First-principles data

formula; space group; functional; result
Co2PtCu; Pmmm, no. 47; PBEsol+DMFT; "largest paramagnetic-state d-shell local moment at long times 1.251 μ_B; maximum instantaneous local moment of a d shell 1.755 μ_B; mass enhancement m*/m 3.238"
SrEu3Mg4; P4/mmm; HISS; calculated bandgap energy 0.00 eV
Ti4ReCo; Cmmm; r2SCAN; heat of formation -0.26 eV/atom
BaYSe2F; P4/mmm, no. 123; LDA; K0 66 GPa